Calculated properties

Cu4Al3 intermetallic [Immm] | DFT (PBEsol) | lowest optical-branch frequency at the BZ center (negative for an imaginary mode) 113.1 1/cm
In2Ga2P3Sb [Amm2] | PET-MAD-S 1.6 (machine-learned potential) | lowest optical-branch frequency at the BZ center (negative for an imaginary mode) 41.67 1/cm
ScMo5 [Cmmm] | DFT (PBEsol) | lowest optical-branch frequency at the BZ center (negative for an imaginary mode) 180.0 1/cm
LiZn2ScSe4 [I-42m], at 1 GPa | r2SCAN meta-GGA | lowest optical-branch frequency at the BZ center (negative for an imaginary mode) 68.47 1/cm | orientationally averaged electronic relative permittivity εr,∞ 5.703 | mean long-wavelength refractive index 2.388 | double refraction (ne − no) 0.064